DFT results

α-quartz SiO2 (P3221), Mg on Si's site next to interstitial H, charge 0, spin 1/2, about C1 symmetry, nucleus: O with 2 Si at 1.61 to 1.62 Å, 5.06 Å from the atom with the most spin | DD-PBE0 on HSE06 geometries | isotropic hyperfine interaction with the oxygen-17 nucleus: -6.01 MHz | ¹⁷O axial hyperfine parameter b with A∥ = a + 2b: -4.49 MHz | ¹⁷O C_Q: -5.39 MHz | atomic spin population (Voronoi partitioning): 0.022 electrons
polar orthorhombic HfO2 (Pca21), C–vacancy complex (CO–VO), charge -1, spin 1/2, on the O site with 3 Hf at a mean 2.10 Å and the O site with 4 Hf at a mean 2.18 Å, about C1 symmetry, nucleus: O with 3 Hf at 2.03 to 2.15 Å, 3.24 Å from the atom with the most spin | r2SCAN on HSE06 geometries (remark: this charge is never the stable one; the electron may be partly the host's own; in a test radical the isotropic part was over 25% off the all-electron value) | isotropic hyperfine interaction with the oxygen-17 nucleus: -17.4 MHz | ¹⁷O axial hyperfine parameter b with A∥ = a + 2b: -3.85 MHz
Hf1 O4 Zr1 (Pc), N in an interstitial position (N_{i}), polar orthorhombic phase, Hf and Zr in alternate (001) planes, charge +2, spin 1/2, about C1 symmetry, nucleus: O with 1 N at 1.31 Å, 2 Hf at 2.17 to 2.29 Å and 1 Zr at 2.74 Å, 1.31 Å from the atom with the most spin | PBEsol on HSE06 geometries | isotropic hyperfine interaction with the oxygen-17 nucleus: -7.25 MHz | ¹⁷O axial hyperfine parameter b with A∥ = a + 2b: -33.0 MHz | ¹⁷O C_Q: -10.5 MHz | atomic spin population (Voronoi partitioning): 0.194 electrons
monoclinic ZrO2 (P21/c), C on O's site next to a vacancy of O, charge -1, spin 1/2, on the O site with 4 Zr at a mean 2.21 Å and the O site with 3 Zr at a mean 2.09 Å, about C1 symmetry, nucleus: O with 3 Zr at 2.05 to 2.16 Å, 3.6 Å from the atom with the most spin | DD-PBE0 on HSE06 geometries | isotropic hyperfine interaction with the oxygen-17 nucleus: -8.53 MHz | ¹⁷O axial hyperfine parameter b with A∥ = a + 2b: -2.32 MHz | ¹⁷O C_Q: 0.80 MHz | atomic spin population (Voronoi partitioning): 0.036 electrons
bixbyite In2O3 (Ia-3), O–O complex (O_{i}–O_{i}), charge +1, spin 1/2, about C1 symmetry, nucleus: O with 1 O at 1.33 Å and 2 In at 2.23 to 2.28 Å, 1.33 Å from the atom with the most spin | DD-PBE0 on HSE06 geometries | isotropic hyperfine interaction with the oxygen-17 nucleus: -29.9 MHz | ¹⁷O axial hyperfine parameter b with A∥ = a + 2b: -64.1 MHz | ¹⁷O C_Q: -14.7 MHz | atomic spin population (Voronoi partitioning): 0.355 electrons
α-Al2O3 (R-3c), H–H complex (H_{i}–H_{i}), charge -1, spin 1/2, about C1 symmetry, nucleus: O with 4 Al at 1.86 to 1.98 Å and 1 H at 2.04 Å, 2.04 Å from the atom with the most spin | DD-PBE0 on HSE06 geometries (remark: this charge is never the stable one) | isotropic hyperfine interaction with the oxygen-17 nucleus: -39.1 MHz | ¹⁷O axial hyperfine parameter b with A∥ = a + 2b: -9.13 MHz | ¹⁷O C_Q: 2.27 MHz | atomic spin population (Voronoi partitioning): 0.049 electrons
Ga1 In1 O4 Zn1 (P2/m), Ga–vacancy complex (GaZn–VZn), Ga and Zn ordered in rows, charge 0, spin 1/2, about Cs symmetry, nucleus: O with 3 In at 2.22 Å, with the most spin | DFT-HSE06 (remark: this charge is never the stable one) | isotropic hyperfine interaction with the oxygen-17 nucleus: -48.8 MHz | ¹⁷O axial hyperfine parameter b with A∥ = a + 2b: -125 MHz | ¹⁷O C_Q: -14.0 MHz | η_Q: 0.02 | atomic spin population (Voronoi partitioning): 0.851 electrons | s-orbital spin population in the atom's PAW sphere: 0.013 electrons